PBEsol0 predicts that HgCdTe2 (space group R3m) (remark: doubtful: it includes the strain energy of another functional's geometry) has a total energy with respect to the P$\bar{4}$m2-ordered phase of -0.746 meV/atom.
revPBE predicts that Cd$_{2}$SeS (space group Ima2) (remark: doubtful: it includes the strain energy of another functional's geometry) has a total energy with respect to the P$\bar{4}$m2-ordered phase of 0.837 meV/atom.
PET-MAD-S 1.6 (machine-learned potential) predicts that Zn$_{2}$SSe (space group Ima2) has a total energy with respect to the P$\bar{4}$m2-ordered phase of 1.320 meV/atom.
PET-OMat-S (machine-learned potential) gives AlGaPAs (space group C2) a total energy with respect to the P$\bar{4}$m2-ordered phase of -0.021 meV/atom.